DFT results

Q: What does r²SCAN give for a Zn atom (bonded to 4 O at 1.89 to 2.09 Å) in amorphous Ga-Zn oxide (Ga:Zn = 1:2) (defect-free, quenched sample 5) (remark: such values missed their lab check; a learned potential made the glass)?
A: The ⁶⁷Zn C_Q is 24.9 MHz and the ηQ is 0.57.

Task: estimate the HSE06 on r²SCAN geometries result for a Zn atom (bonded to 5 O at 2.04 to 2.12 Å) in amorphous Ga-Zn oxide (Ga:Zn = 1:5) (defect-free, quenched sample 5) (remark: such values missed their lab check; a learned potential made the glass).
Answer: ⁶⁷Zn C_Q 11.7 MHz

Q: What does LAK on r²SCAN geometries give for a Zn atom (bonded to 4 O; 3.46 Å from the defect) at an O vacancy holding one H (charge +1; as H on metal; the missing O was bonded to 3 Ga; nearest metals Ga at 1.6 Å, Ga at 2.7 Å, Ga at 3.2 Å, Ga at 3.4 Å and Zn at 3.4 Å) in non-crystalline Ga-Zn oxide of metal composition Ga:Zn = 2:1 (remark: such values missed their lab check; a learned potential made the glass)?
A: The ⁶⁷Zn C_Q is 33.9 MHz.

Q: What does r²SCAN give for a Zn atom (bonded to 5 O; 3.80 Å from the defect) at an O vacancy holding one H (charge -1; as H on metal; the missing O was bonded to 4 Zn; nearest metals Zn at 1.7 Å, Zn at 1.8 Å, Zn at 1.9 Å, Zn at 2.1 Å and Zn at 3.2 Å) in amorphous In-Zn oxide (In:Zn = 1:5) (remark: such values missed their lab check; a learned potential made the glass; it may ionize in a larger cell; metals trap two of the electrons, and in HSE06 such forms are almost never as stable as charge +1)?
A: The ⁶⁷Zn C_Q is 20.4 MHz and the ηQ is 0.64.

Task: estimate the HSE06 on r²SCAN geometries result for a Zn atom (bonded to 4 O at 1.93 to 2.03 Å) in non-crystalline Ga-Zn oxide of metal composition Ga:Zn = 1:1 (pristine, quenched model 8) (remark: such values missed their lab check; a learned potential made the glass).
Answer: ⁶⁷Zn C_Q 22.3 MHz

Q: What does LAK on r²SCAN geometries give for a Zn atom (neighbours O at 1.84, 1.86 and 1.95 Å; nearest metal Zn at 2.91 Å; 2.44 Å from the defect) at interstitial H (charge +1; as a hydroxyl; nearest metals Zn at 2.3 Å, Zn at 2.4 Å, In at 2.6 Å, In at 2.8 Å and In at 2.9 Å) in non-crystalline In-Zn oxide of metal composition In:Zn = 1:3 (remark: such values missed their lab check; a learned potential made the glass)?
A: The ⁶⁷Zn C_Q is 57.4 MHz and the ηQ is 0.36.

Task: estimate the r²SCAN result for a Zn atom (bonded to 4 O; 3.32 Å from the defect) at an O vacancy with one H 2.1 Å away (charge -1; as H on metal; the missing O was bonded to 1 In and 3 Zn; the metals nearest to the vacant site are Zn at 1.6 Å, Zn at 1.9 Å, In at 2.0 Å, Zn at 2.7 Å and Zn at 3.3 Å) in amorphous In-Ga-Zn oxide (In:Ga:Zn = 3:1:1) (remark: such values missed their lab check; a learned potential made the glass; it may ionize in a larger cell; metals trap two of the electrons, and in HSE06 such forms are almost never as stable as charge +1).
Answer: ⁶⁷Zn C_Q -12.6 MHz and ηQ 0.79

Q: What does r²SCAN give for a Zn atom (bonded to 3 O; to 4 O without the defect; 2.50 Å from the defect) at an O vacancy holding one H (charge +1; as H on metal; the missing O was bonded to 2 In, 1 Ga and 1 Zn; nearest metals Ga at 1.9 Å, In at 2.3 Å, Zn at 2.5 Å, In at 2.7 Å and In at 3.9 Å) in amorphous indium gallium zinc oxide with an atomic ratio of In:Ga:Zn = 4:1:1 (remark: such values missed their lab check; a learned potential made the glass; the sign means little, as η is near 1)?
A: The ⁶⁷Zn C_Q is -46.0 MHz and the ηQ is 0.98.

Q: What does r²SCAN give for a Zn atom (bonded to 4 O; 3.24 Å from the defect) at an O vacancy (charge 0; the missing O was bonded to 1 In and 2 Zn; nearest metals In at 1.3 Å, Zn at 1.7 Å, Zn at 2.7 Å, Zn at 2.8 Å and Zn at 3.2 Å) in amorphous In-Ga-Zn oxide (In:Ga:Zn = 5:1:6) (remark: such values missed their lab check; a learned potential made the glass; includes a lasting rearrangement of the glass; the sign means little, as η is near 1)?
A: The ⁶⁷Zn C_Q is 37.5 MHz and the ηQ is 0.94.

Task: estimate the HSE06 on r²SCAN geometries result for a Zn atom (bonded to 5 O; 3.06 Å from the defect) at interstitial H (charge -1; as H on metal; nearest metals Ga at 1.6 Å, Ga at 1.9 Å, Zn at 3.1 Å, In at 3.1 Å and Ga at 3.4 Å) in amorphous indium gallium zinc oxide with an atomic ratio of In:Ga:Zn = 2:1:2 (remark: such values missed their lab check; a learned potential made the glass; usually not the lowest form at this charge; includes a lasting rearrangement of the glass).
Answer: ⁶⁷Zn C_Q -28.7 MHz

Task: estimate the HSE06 on r²SCAN geometries result for a Zn atom (bonded to 5 O at 1.95 to 2.32 Å) in non-crystalline In-Zn oxide of metal composition In:Zn = 2:1 (pristine, quenched model 7) (remark: such values missed their lab check; a learned potential made the glass).
Answer: ⁶⁷Zn C_Q -10.6 MHz

Q: What does HSE06 on r²SCAN geometries give for a Zn atom (bonded to 4 O; 2.34 Å from the defect) at interstitial H (charge -1; as H on metal; nearest metals Ga at 1.7 Å, Zn at 1.8 Å, Zn at 2.3 Å, Ga at 2.4 Å and Ga at 3.5 Å) in amorphous In-Ga-Zn oxide (In:Ga:Zn = 1:1:2) (remark: such values missed their lab check; a learned potential made the glass; usually not the lowest form at this charge)?
A: The ⁶⁷Zn C_Q is -18.1 MHz.

Q: What does HSE06 on r²SCAN geometries give for a Zn atom (bonded to 4 O; 3.19 Å from the defect) at an O vacancy (charge +2; the missing O was bonded to 3 In and 1 Zn; nearest metals In at 2.2 Å, Zn at 2.2 Å, In at 2.5 Å, In at 2.5 Å and Zn at 3.2 Å) in amorphous In-Zn oxide (In:Zn = 1:2) (remark: such values missed their lab check; a learned potential made the glass; includes a lasting rearrangement of the glass)?
A: The ⁶⁷Zn C_Q is -20.0 MHz.

Q: What does HSE06 on r²SCAN geometries give for a Zn atom (bonded to 4 O at 1.87 to 2.08 Å) in amorphous In-Zn oxide (In:Zn = 1:1) (defect-free, quenched sample 5) (remark: such values missed their lab check; a learned potential made the glass)?
A: The ⁶⁷Zn C_Q is -32.5 MHz.

Q: What does LAK on r²SCAN geometries give for a Zn atom (bonded to 5 O; 3.85 Å from the defect) at an O vacancy (charge +2; the missing O was bonded to 3 Ga; nearest metals Ga at 1.9 Å, Ga at 2.8 Å, Ga at 2.9 Å, Ga at 3.1 Å and Ga at 3.6 Å) in non-crystalline Ga-Zn oxide of metal composition Ga:Zn = 5:1 (remark: such values missed their lab check; a learned potential made the glass; includes a lasting rearrangement of the glass)?
A: The ⁶⁷Zn C_Q is 22.5 MHz.

Task: estimate the r²SCAN result for a Zn atom (bonded to 4 O; 3.08 Å from the defect) at interstitial H (charge +1; as a hydroxyl; nearest metals Ga at 2.4 Å, Zn at 2.6 Å, Ga at 2.7 Å, Ga at 2.9 Å and Zn at 3.0 Å) in amorphous In-Ga-Zn oxide (In:Ga:Zn = 1:3:2) (remark: such values missed their lab check; a learned potential made the glass; the sign means little, as η is near 1).
Answer: ⁶⁷Zn C_Q -8.1 MHz and ηQ 0.98